Calculated properties

kyanite (Al2SiO5) [P-1], interstitial O; the study of a defect (r2SCAN, against HSE06's band edges); defect formation energy for a midgap Fermi level, minimized over the allowed atomic chemical potentials: 4.09 eV; interstitial E_f at E_F = E_g/2 (elemental chemical potential): 2.99 eV
tetragonal Pb4Zr3TiO12 [I4mm], O_Ti defect; the study of a defect (r2SCAN, against HSE06's band edges); defect formation energy for a midgap Fermi level, minimized over the allowed atomic chemical potentials: 3.27 eV
B8 MgTe, Fe_Mg defect; the study of a defect (r2SCAN+rVV10, against HSE06's band edges); defect formation energy for a midgap Fermi level, minimized over the allowed atomic chemical potentials: 0.67 eV
monoclinic Te2O5 [P2_1], Ta_Te defect; the study of a defect (r2SCAN, against HSE06's band edges, with one trapped carrier's self-interaction removed); defect formation energy for a midgap Fermi level, minimized over the allowed atomic chemical potentials: 0.89 eV
trigonal Ge3N4 [P31c], C_N defect; the study of a defect (r2SCAN, against HSE06's band edges); defect formation energy for a midgap Fermi level, minimized over the allowed atomic chemical potentials: 2.18 eV
orthorhombic ordered GaAl2O5 [Pnnm], Mg_Al defect; the study of a defect (r2SCAN, against HSE06's band edges, with one trapped carrier's self-interaction removed); defect formation energy for a midgap Fermi level, minimized over the allowed atomic chemical potentials: 0.45 eV
orthorhombic Sr2Ga2O5 [Pbca], Cl_i defect; the study of a defect (r2SCAN, against HSE06's band edges); defect formation energy for a midgap Fermi level, minimized over the allowed atomic chemical potentials: 3.65 eV; interstitial E_f at E_F = E_g/2 (elemental chemical potential): 1.58 eV
La3Cu3Bi4 [I-43d], interstitial Mg; the study of a defect (r2SCAN+rVV10, against HSE06's band edges); defect formation energy for a midgap Fermi level, minimized over the allowed atomic chemical potentials: 3.36 eV; interstitial E_f at E_F = E_g/2 (elemental chemical potential): 2.80 eV